Relaxed structures from a DFT study of these cases:
- Al on Zn's site with added H near the interface of amorphous Al2O3 on ZnO(11-20)
- Al on Zn's site near the interface of amorphous Al2O3 on ZnO(11-20)

They can include metastable forms and reference structures, such as a clean host or a free molecule. Learned potentials proposed many of the starting structures, and made any amorphous part.

A periodic cell (Al51O139Zn63, charge +1), relaxed in r2SCAN:
253
Lattice="11.2082 0 0 0 10.4233 0 0 0 24.4161" pbc="T T T"
Zn 7.508 2.718 0.245
O 3.931 7.174 0.511
O 9.684 1.744 0.59
Zn 3.816 5.174 0.606
O 7.555 10.065 0.593
Zn 9.549 10.215 0.594
O 7.538 4.625 0.701
O 3.774 2.093 0.847
Zn 1.857 2.63 0.792
O 1.858 4.628 0.75
O 9.46 7.29 0.843
Zn 1.977 7.923 0.762
Zn 7.627 7.944 0.81
O 1.992 9.822 0.821
Zn 3.737 0.086 0.935
Zn 9.297 5.257 0.937
O 6.719 2.097 2.192
Zn 6.627 5.225 2.248
Zn 4.817 7.824 2.234
Zn 6.727 0.142 2.301
Zn 10.339 2.533 2.255
O 4.721 4.662 2.277
O 4.871 9.813 2.347
O 1.033 1.978 2.393
Zn 4.878 2.697 2.388
O 10.401 4.53 2.37
O 1.115 7.191 2.431
O 6.672 7.222 2.354
Zn 10.472 7.828 2.425
O 10.375 9.784 2.355
Zn 1.024 10.414 2.357
Zn 1.028 5.239 2.457
Zn 7.613 2.64 3.845
O 3.903 1.979 3.946
O 9.471 1.976 3.937
O 7.579 4.612 3.913
Zn 3.864 5.246 3.933
O 3.905 7.224 3.893
O 7.605 9.806 3.91
Zn 9.473 0 3.968
Zn 2.024 2.583 3.977
O 2.02 4.564 3.998
Zn 9.454 5.18 3.987
O 9.48 7.162 3.999
Zn 7.619 7.821 3.955
Zn 2.04 7.854 4.01
O 2.026 9.822 3.997
Zn 3.903 10.42 3.961
O 6.714 1.976 5.512
Zn 4.851 2.607 5.542
Zn 10.431 2.575 5.542
O 4.818 4.586 5.535
Zn 6.69 5.207 5.538
Zn 4.842 7.819 5.508
Zn 6.713 10.422 5.546
O 1.096 1.963 5.609
O 10.43 4.553 5.583
Zn 1.08 5.189 5.604
O 1.1 7.169 5.616
O 6.698 7.188 5.597
Zn 10.438 7.796 5.583
O 4.841 9.792 5.589
O 10.418 9.775 5.596
Zn 1.075 10.412 5.598
Zn 7.673 2.565 7.118
O 7.653 4.543 7.129
Zn 3.885 5.179 7.148
O 3.9 7.171 7.144
O 9.533 1.926 7.19
O 3.92 1.963 7.167
Zn 2.042 2.576 7.214
O 2.03 4.553 7.217
Zn 9.521 5.159 7.213
O 9.521 7.142 7.21
Zn 2.029 7.795 7.216
Zn 7.671 7.792 7.184
O 2.035 9.768 7.214
O 7.631 9.765 7.18
Zn 3.888 10.416 7.172
Zn 9.514 10.374 7.242
Zn 4.924 2.556 8.724
Zn 4.932 7.652 8.675
O 6.768 1.92 8.77
Zn 10.463 2.524 8.807
O 10.448 4.502 8.829
O 4.875 4.625 8.754
Zn 1.1 5.126 8.842
Zn 6.762 5.152 8.75
Zn 10.453 7.757 8.807
O 4.802 9.79 8.85
Zn 1.109 10.392 8.824
Zn 6.736 10.372 8.817
O 1.142 1.94 8.863
O 1.122 7.127 8.851
O 6.771 7.144 8.856
O 10.47 9.732 8.87
O 7.687 4.486 10.323
O 9.595 1.826 10.444
O 4.001 2.387 10.414
Zn 7.74 2.507 10.37
Zn 3.925 4.565 10.436
O 9.573 7.066 10.422
O 3.958 7.721 10.424
Al 3.919 9.568 10.364
O 7.681 9.691 10.382
O 2.158 9.753 10.386
Zn 2.068 2.492 10.496
O 1.995 4.59 10.493
Zn 9.565 5.068 10.501
Zn 1.962 7.628 10.488
Zn 7.722 7.732 10.473
Zn 9.569 10.258 10.568
O 4.878 9.85 11.817
O 6.824 1.829 12.04
Zn 10.638 2.359 12.023
Zn 6.849 5.084 12.002
Zn 4.941 2.465 12.113
O 10.529 4.334 12.089
O 4.953 4.57 12.114
Zn 10.45 7.609 12.095
Zn 6.819 10.233 12.112
O 1.315 1.774 12.163
O 6.758 7.079 12.237
Zn 4.932 7.659 12.152
O 10.564 9.587 12.197
Zn 1.214 10.244 12.169
Zn 1.151 5.069 12.252
O 1.219 7.153 12.253
O 8.027 4.124 13.14
O 8.124 9.24 13.147
O 9.228 6.489 13.19
O 2.704 9.389 13.173
O 9.323 1.526 13.42
O 3.753 1.621 13.398
Al 7.78 2.444 13.436
O 2.501 4.162 13.356
O 3.758 6.78 13.417
Al 4.157 10.346 13.482
Al 4.021 5.019 13.604
Al 7.886 7.558 13.595
Al 2.294 7.756 13.598
Al 9.671 4.811 13.664
Al 2.2 2.41 13.788
Al 9.609 9.935 13.917
O 5.628 9.97 14.298
O 0.576 2.886 14.359
O 0.221 5.547 14.361
O 11.12 0.257 14.608
O 6.785 1.999 14.81
O 9.928 8.318 14.84
Al 10.407 1.947 14.855
O 4.923 4.22 14.867
O 9.525 3.699 15.099
O 1.368 8.129 15.093
Al 11.153 7.071 15.176
Al 1.268 4.345 15.335
O 7.504 7.321 15.327
Al 6.799 0.263 15.354
O 8.56 10.389 15.498
O 2.46 0.364 15.69
O 2.731 5.543 15.707
Al 1.004 9.867 15.73
O 2.519 2.983 15.761
Al 6.166 3.222 15.951
Al 3.781 4.15 16.271
O 6.877 4.858 16.255
O 4.957 7.723 16.31
Al 8.957 7.77 16.29
Al 6.283 6.521 16.431
O 10.145 1.805 16.613
O 10.297 6.641 16.651
Al 9.963 3.559 16.812
Al 3.175 1.501 16.859
O 4.657 2.678 16.928
O 0.359 4.354 16.905
O 6.311 0.074 17.026
Al 3.432 6.748 16.982
Al 9.445 0.173 17.09
O 11.1 9.731 17.21
O 7.282 2.745 17.349
O 4.559 5.385 17.459
Al 5.019 9.126 17.625
O 1.722 6.828 17.733
O 8.704 8.805 17.669
O 3.927 0.066 17.856
Al 7.427 4.578 17.92
Al 0.176 5.915 18.008
O 7.205 6.603 17.989
Al 7.006 1.255 18.216
O 9.193 4.441 18.164
O 2.139 1.608 18.414
O 3.882 7.889 18.412
O 8.658 0.735 18.616
O 2.776 4.165 18.843
Al 7.585 8.105 18.872
Al 11.105 9.039 18.871
Al 4.5 4.51 19.038
Al 1.317 3.058 19.094
O 10.675 7.316 19.132
O 6.143 9.128 19.13
Al 2.824 0.161 19.203
O 6.257 4.183 19.229
Al 2.362 7.67 19.156
O 1.632 9.26 19.309
O 10.855 2.398 19.359
O 0.394 4.763 19.432
Al 9.963 3.958 19.764
O 6.271 1.486 19.904
Al 9.671 1.269 20.084
O 10.379 9.958 20.195
O 8.634 2.783 20.314
Al 5.717 10.271 20.446
Al 6.959 3.14 20.517
O 2.174 6.658 20.493
O 8.142 7.741 20.496
Al 2.3 4.819 20.662
Al 9.786 6.969 20.654
O 3.911 10.318 20.658
O 4.172 4.745 20.777
O 1.774 3.04 20.86
O 9.462 5.239 20.916
O 6.86 4.388 21.805
O 11.023 7.642 21.773
O 6.634 9.662 21.833
O 1.373 0.177 22.033
O 10.132 1.187 21.973
Al 10.87 9.939 21.964
Al 5.267 5.091 22.1
O 5.444 6.853 22.139
Al 7.091 7.793 22.114
Al 1.639 1.984 22.205
Al 1.592 7.1 22.151
Al 3.128 10.124 22.342
O 1.811 5.275 22.36
Al 8.629 4.948 22.513
O 2.919 8.284 22.539
O 3.289 1.588 22.727
O 8.466 6.8 22.785
O 8.763 3.302 23.115
Al 10.107 2.278 23.372
Al 4.567 7.932 23.403
O 10.161 9.229 23.449
O 0.664 2.8 23.493
O 4.612 4.181 23.499
O 6.116 1.583 23.631
O 10.284 5.322 23.598
Al 10.217 7.366 23.557
O 4.507 9.82 23.576
Al 6.353 10.172 23.604
Al 4.546 2.405 23.671
Al 0.827 5.064 23.765
O 6.379 8.258 23.806
O 0.864 6.984 23.919

A periodic cell (Al51O139Zn63, charge +1), relaxed in HSE06:
253
Lattice="11.2082 0 0 0 10.4233 0 0 0 24.4161" pbc="T T T"
Zn 7.531 2.703 0.233
O 3.945 7.164 0.498
O 9.653 1.742 0.568
Zn 3.832 5.158 0.603
O 7.548 10.043 0.588
Zn 9.541 10.208 0.576
O 1.857 4.633 0.738
O 7.555 4.597 0.716
O 3.772 2.084 0.827
Zn 1.848 2.622 0.765
O 9.465 7.29 0.816
Zn 1.994 7.92 0.761
Zn 7.622 7.926 0.803
O 2.001 9.816 0.815
Zn 3.746 0.074 0.913
Zn 9.309 5.253 0.905
O 6.7 2.079 2.207
Zn 10.331 2.526 2.241
Zn 4.821 7.808 2.248
Zn 6.715 0.128 2.295
O 4.717 4.652 2.287
Zn 6.631 5.198 2.255
O 6.676 7.203 2.346
O 4.859 9.799 2.339
O 10.373 9.779 2.337
Zn 1.025 10.409 2.344
O 1.026 1.977 2.373
Zn 4.861 2.681 2.384
O 10.394 4.529 2.359
O 1.115 7.184 2.42
Zn 10.468 7.821 2.412
Zn 1.025 5.229 2.453
O 9.46 1.965 3.921
Zn 7.598 2.623 3.856
O 7.572 4.598 3.931
O 3.902 7.212 3.91
O 7.597 9.794 3.907
O 3.89 1.971 3.953
Zn 2.009 2.575 3.963
O 2.009 4.558 4.001
Zn 3.861 5.231 3.952
Zn 9.448 5.171 3.981
O 9.48 7.156 3.99
Zn 2.033 7.839 4.01
Zn 7.611 7.806 3.958
O 2.015 9.811 3.988
Zn 3.894 10.406 3.956
Zn 9.466 10.409 3.953
O 6.695 1.963 5.527
Zn 10.404 2.566 5.535
Zn 4.83 7.792 5.55
Zn 6.704 10.405 5.546
O 1.071 1.954 5.588
Zn 4.831 2.596 5.56
O 10.411 4.547 5.593
O 4.8 4.579 5.573
Zn 1.067 5.181 5.61
Zn 6.679 5.192 5.554
O 1.089 7.163 5.62
O 6.694 7.174 5.597
Zn 10.42 7.782 5.592
O 4.831 9.773 5.58
O 10.401 9.765 5.59
Zn 1.059 10.397 5.587
Zn 7.634 2.553 7.146
Zn 3.87 10.4 7.149
O 9.501 1.92 7.184
O 3.893 1.951 7.188
Zn 2.023 2.584 7.174
O 7.619 4.536 7.169
O 2.019 4.56 7.231
Zn 3.89 5.175 7.208
Zn 9.493 5.152 7.223
O 9.501 7.138 7.225
O 3.911 7.164 7.202
Zn 2.031 7.766 7.225
Zn 7.633 7.769 7.211
O 2.02 9.747 7.198
O 7.618 9.75 7.185
Zn 9.501 10.361 7.239
O 1.129 1.922 8.82
O 6.712 1.894 8.791
Zn 4.863 2.531 8.785
Zn 10.451 2.527 8.783
O 4.815 4.498 8.839
O 10.445 4.507 8.842
Zn 6.683 5.156 8.77
Zn 10.45 7.747 8.822
Zn 4.839 7.769 8.816
Zn 6.719 10.338 8.821
Zn 1.121 10.369 8.814
Zn 1.1 5.147 8.865
O 1.126 7.143 8.89
O 6.699 7.144 8.862
O 10.481 9.729 8.868
O 4.746 9.807 8.855
O 7.636 4.492 10.339
O 3.967 1.722 10.423
O 9.534 1.832 10.4
Zn 2.113 2.541 10.379
Zn 7.678 2.513 10.374
O 3.949 7.09 10.432
O 9.54 7.075 10.433
O 7.693 9.676 10.375
O 2.245 9.773 10.389
Al 3.958 10.336 10.381
O 2.042 4.51 10.484
Zn 3.919 5.124 10.475
Zn 9.51 5.083 10.485
Zn 2.111 7.744 10.452
Zn 7.665 7.715 10.479
Zn 9.549 10.26 10.542
O 4.957 9.663 11.628
O 1.223 1.798 12.008
Zn 10.537 2.391 11.955
Zn 6.778 5.066 12.028
O 6.78 1.826 12.062
O 4.883 4.449 12.116
O 10.521 4.359 12.075
Zn 10.446 7.626 12.082
Zn 4.865 7.782 12.083
Zn 1.214 10.226 12.137
Zn 6.742 10.211 12.085
Zn 4.875 2.402 12.162
Zn 1.133 5.146 12.203
O 1.226 7.2 12.219
O 10.536 9.611 12.197
O 6.722 7.055 12.258
O 8.025 4.122 13.128
O 9.231 6.516 13.219
O 8.045 9.276 13.204
O 2.674 9.431 13.232
O 2.454 4.211 13.34
O 9.324 1.532 13.415
O 3.586 1.65 13.427
Al 7.77 2.444 13.435
O 3.76 6.781 13.396
Al 2.055 2.492 13.461
Al 9.669 4.827 13.649
Al 3.997 5.023 13.628
Al 7.855 7.561 13.578
Al 2.305 7.759 13.573
Al 9.592 9.956 13.909
Al 3.736 0.067 14.195
O 0.232 5.541 14.347
O 0.62 2.866 14.369
O 5.391 10.095 14.475
O 11.143 0.28 14.601
O 6.8 2.001 14.818
Al 10.413 1.965 14.841
O 9.969 8.36 14.823
O 4.898 4.178 14.868
O 9.541 3.693 15.064
Al 11.156 7.065 15.149
O 1.383 8.121 15.089
O 7.53 7.354 15.329
Al 6.759 0.267 15.369
Al 1.293 4.326 15.356
O 8.546 10.39 15.507
O 2.589 0.287 15.645
O 2.77 5.54 15.668
Al 1.004 9.842 15.698
Al 6.165 3.224 15.949
O 2.451 3.016 16.02
Al 3.784 4.137 16.299
O 6.854 4.873 16.25
O 4.979 7.709 16.326
Al 8.99 7.833 16.261
Al 6.329 6.552 16.424
O 10.146 1.824 16.593
O 10.301 6.682 16.63
Al 9.947 3.578 16.789
Al 3.177 1.557 16.929
O 4.689 2.654 16.925
O 0.312 4.402 16.867
Al 3.449 6.731 16.975
O 6.335 0.072 17.06
Al 9.455 0.199 17.079
O 11.131 9.759 17.188
O 7.294 2.763 17.34
O 4.528 5.359 17.49
Al 5.027 9.123 17.638
O 1.733 6.798 17.708
O 8.742 8.814 17.679
O 3.921 0.063 17.846
Al 7.415 4.589 17.916
Al 0.17 5.914 17.982
O 7.21 6.605 17.992
O 9.18 4.449 18.144
Al 7.028 1.274 18.214
O 3.865 7.896 18.393
O 2.139 1.577 18.462
O 8.679 0.751 18.604
Al 11.102 9.038 18.847
O 2.786 4.136 18.908
Al 7.604 8.106 18.864
Al 1.323 3.051 19.127
Al 4.502 4.505 19.065
O 10.693 7.315 19.115
Al 2.348 7.64 19.134
O 6.148 9.106 19.132
Al 2.833 0.119 19.211
O 6.258 4.176 19.229
O 10.862 2.396 19.347
O 1.631 9.233 19.289
O 0.386 4.752 19.393
Al 9.969 3.958 19.732
O 6.293 1.48 19.901
Al 9.688 1.271 20.076
O 10.389 9.959 20.173
O 8.648 2.784 20.295
Al 5.737 10.262 20.438
Al 6.977 3.138 20.508
O 2.182 6.637 20.48
O 8.161 7.741 20.483
Al 9.802 6.968 20.637
O 3.933 10.298 20.646
Al 2.332 4.804 20.69
O 4.195 4.738 20.801
O 1.75 3.047 20.894
O 9.478 5.241 20.887
O 6.884 4.376 21.796
O 11.038 7.648 21.751
O 6.648 9.652 21.822
Al 10.88 9.928 21.94
O 1.391 0.15 22.004
O 10.145 1.176 21.951
Al 5.299 5.076 22.112
O 5.467 6.835 22.135
Al 1.608 7.107 22.129
Al 7.105 7.784 22.098
Al 1.646 1.95 22.205
Al 3.148 10.107 22.325
O 1.835 5.29 22.369
Al 8.662 4.944 22.48
O 2.945 8.272 22.515
O 3.306 1.564 22.705
O 8.485 6.79 22.758
O 8.801 3.311 23.093
Al 10.121 2.262 23.356
Al 4.584 7.918 23.39
O 10.161 9.23 23.422
O 0.677 2.716 23.502
O 4.638 4.159 23.499
Al 10.221 7.375 23.534
O 6.126 1.565 23.622
O 10.311 5.333 23.578
O 4.521 9.804 23.562
Al 6.363 10.156 23.592
Al 4.556 2.383 23.659
Al 0.849 5.134 23.773
O 6.395 8.246 23.783
O 0.873 7.014 23.897

A periodic cell (Al51O139Zn63, net moment 1 μB), relaxed in HSE06:
253
Lattice="11.2082 0 0 0 10.4233 0 0 0 24.4161" pbc="T T T"
Zn 7.542 2.705 0.248
O 3.945 7.169 0.49
O 9.645 1.75 0.564
Zn 3.832 5.164 0.607
O 7.549 10.054 0.579
Zn 9.543 10.214 0.58
O 1.857 4.64 0.734
O 7.553 4.618 0.684
O 3.776 2.09 0.821
Zn 1.853 2.631 0.768
O 9.467 7.303 0.812
Zn 2 7.928 0.77
Zn 7.623 7.943 0.809
O 1.997 9.827 0.791
Zn 3.742 0.081 0.92
Zn 9.306 5.268 0.914
O 6.711 2.089 2.183
Zn 10.336 2.528 2.244
Zn 6.637 5.2 2.245
Zn 6.717 0.136 2.296
O 10.396 4.531 2.347
O 4.723 4.653 2.277
O 6.679 7.204 2.337
Zn 4.825 7.811 2.255
O 4.864 9.802 2.328
O 10.377 9.782 2.327
Zn 1.03 10.41 2.34
O 1.029 1.977 2.364
Zn 4.868 2.684 2.385
O 1.118 7.187 2.411
Zn 10.471 7.826 2.418
Zn 1.025 5.232 2.46
O 3.896 1.965 3.939
O 9.462 1.961 3.911
Zn 7.601 2.62 3.854
O 7.575 4.594 3.912
O 3.904 7.207 3.9
O 7.6 9.791 3.893
Zn 2.015 2.569 3.964
O 2.014 4.552 3.991
Zn 3.866 5.226 3.953
Zn 9.451 5.166 3.984
O 9.483 7.151 3.98
Zn 2.037 7.834 4.014
Zn 7.614 7.802 3.958
O 2.019 9.806 3.972
Zn 3.899 10.401 3.96
Zn 9.469 10.405 3.954
O 6.698 1.952 5.51
Zn 10.407 2.554 5.534
Zn 6.683 5.181 5.548
Zn 6.709 10.394 5.543
O 1.075 1.941 5.578
Zn 4.833 2.585 5.559
O 10.415 4.535 5.583
O 4.805 4.567 5.563
Zn 1.073 5.169 5.611
O 1.091 7.151 5.61
O 6.697 7.162 5.585
Zn 4.832 7.78 5.551
Zn 10.422 7.77 5.593
O 4.836 9.761 5.573
O 10.405 9.754 5.578
Zn 1.065 10.385 5.584
Zn 7.634 2.539 7.138
Zn 3.875 10.383 7.149
O 3.895 1.934 7.181
O 9.501 1.904 7.176
Zn 2.025 2.568 7.17
O 2.024 4.544 7.227
O 7.622 4.521 7.16
Zn 9.498 5.137 7.219
Zn 3.895 5.161 7.203
O 3.913 7.15 7.197
O 9.503 7.123 7.221
Zn 2.032 7.75 7.222
Zn 7.634 7.753 7.205
O 2.025 9.731 7.191
O 7.622 9.735 7.177
Zn 9.505 10.345 7.233
O 1.129 1.906 8.817
O 6.712 1.88 8.784
Zn 4.863 2.519 8.777
Zn 10.452 2.512 8.772
O 4.817 4.485 8.838
O 10.448 4.492 8.841
Zn 6.686 5.143 8.76
Zn 10.453 7.732 8.816
Zn 4.839 7.754 8.812
Zn 6.72 10.324 8.81
Zn 1.124 10.354 8.805
Zn 1.103 5.134 8.859
O 1.127 7.129 8.89
O 6.699 7.131 8.859
O 10.483 9.714 8.867
O 4.747 9.793 8.862
O 7.637 4.485 10.34
O 3.967 1.713 10.427
O 9.531 1.824 10.398
Zn 2.115 2.534 10.364
Zn 7.677 2.506 10.358
O 3.952 7.084 10.44
O 9.541 7.066 10.436
Zn 2.113 7.736 10.444
O 7.693 9.666 10.374
O 2.245 9.766 10.396
Al 3.959 10.327 10.383
O 2.042 4.503 10.492
Zn 3.919 5.118 10.463
Zn 9.513 5.074 10.473
Zn 7.668 7.703 10.466
Zn 9.551 10.253 10.529
O 4.949 9.668 11.649
Zn 10.535 2.392 11.94
O 1.219 1.801 12.006
Zn 6.776 5.065 12.017
O 6.78 1.825 12.061
Zn 4.871 2.396 12.145
O 4.88 4.446 12.12
O 10.517 4.359 12.083
Zn 10.449 7.627 12.072
Zn 4.869 7.778 12.078
Zn 1.21 10.226 12.12
Zn 6.747 10.211 12.063
Zn 1.132 5.148 12.191
O 1.226 7.201 12.228
O 10.527 9.613 12.207
O 6.723 7.053 12.269
O 8.016 4.13 13.14
O 9.238 6.527 13.24
O 8.032 9.287 13.221
O 2.662 9.441 13.244
O 9.32 1.538 13.421
O 3.583 1.662 13.435
Al 7.765 2.447 13.429
Al 2.05 2.499 13.449
O 2.447 4.222 13.36
O 3.762 6.785 13.408
Al 9.664 4.831 13.648
Al 4.001 5.025 13.621
Al 7.853 7.567 13.58
Al 2.305 7.764 13.574
Al 9.589 9.965 13.903
Al 3.727 0.076 14.198
O 0.626 2.865 14.379
O 0.231 5.541 14.353
O 5.373 10.1 14.506
O 11.136 0.288 14.608
O 6.797 2.006 14.819
Al 10.412 1.973 14.84
O 9.97 8.376 14.831
O 4.894 4.189 14.876
O 9.543 3.7 15.067
Al 11.148 7.07 15.139
O 1.38 8.123 15.094
O 7.53 7.363 15.337
Al 6.756 0.272 15.37
Al 1.296 4.333 15.353
O 8.542 10.396 15.516
O 2.581 0.295 15.655
O 2.766 5.549 15.686
Al 1 9.845 15.694
Al 6.162 3.231 15.946
O 2.448 3.027 16.041
Al 3.782 4.146 16.306
O 6.853 4.879 16.253
O 4.98 7.714 16.334
Al 8.992 7.848 16.26
Al 6.33 6.558 16.427
O 10.147 1.834 16.597
O 10.3 6.692 16.629
Al 9.95 3.587 16.788
Al 3.173 1.564 16.932
O 4.69 2.662 16.931
O 0.313 4.41 16.871
Al 3.446 6.738 16.979
O 6.336 0.079 17.066
Al 9.457 0.21 17.079
O 11.129 9.766 17.192
O 7.292 2.769 17.341
O 4.529 5.368 17.499
Al 5.027 9.133 17.636
O 1.73 6.808 17.716
O 8.742 8.818 17.686
O 3.921 0.072 17.85
Al 7.413 4.592 17.917
Al 0.168 5.922 17.98
O 7.205 6.606 18
O 9.178 4.454 18.145
Al 7.028 1.282 18.216
O 3.862 7.908 18.396
O 2.14 1.584 18.472
O 8.679 0.758 18.606
Al 11.097 9.04 18.846
O 2.786 4.145 18.915
Al 7.601 8.109 18.865
Al 1.322 3.06 19.129
Al 4.502 4.51 19.07
O 10.688 7.318 19.119
Al 2.347 7.648 19.138
O 6.146 9.11 19.134
Al 2.832 0.124 19.214
O 6.258 4.179 19.233
O 1.627 9.24 19.293
O 10.862 2.403 19.351
O 0.384 4.759 19.395
Al 9.967 3.965 19.734
O 6.293 1.485 19.904
Al 9.688 1.277 20.078
O 10.387 9.964 20.172
O 8.646 2.79 20.294
Al 5.736 10.268 20.438
Al 6.978 3.143 20.515
O 2.184 6.643 20.483
O 8.159 7.748 20.484
Al 9.798 6.973 20.644
O 3.933 10.303 20.647
Al 2.332 4.811 20.694
O 4.196 4.745 20.805
O 1.749 3.055 20.897
O 9.476 5.245 20.891
O 11.04 7.658 21.75
O 6.885 4.385 21.798
O 6.65 9.659 21.819
O 10.144 1.179 21.948
Al 10.881 9.932 21.938
O 1.392 0.155 21.999
Al 5.3 5.083 22.116
O 5.469 6.842 22.133
Al 1.608 7.117 22.132
Al 7.106 7.792 22.101
Al 1.647 1.954 22.207
Al 3.149 10.114 22.33
O 1.83 5.298 22.371
Al 8.664 4.952 22.493
O 2.947 8.279 22.511
O 3.308 1.57 22.701
O 8.491 6.802 22.752
O 8.806 3.314 23.083
Al 10.122 2.265 23.356
Al 4.587 7.926 23.391
O 10.16 9.24 23.418
O 0.676 2.711 23.501
O 4.634 4.165 23.495
Al 10.221 7.386 23.537
O 6.129 1.574 23.608
O 10.31 5.344 23.578
O 4.524 9.81 23.559
Al 6.364 10.165 23.59
Al 4.559 2.389 23.658
Al 0.848 5.152 23.78
O 6.397 8.253 23.779
O 0.875 7.028 23.895
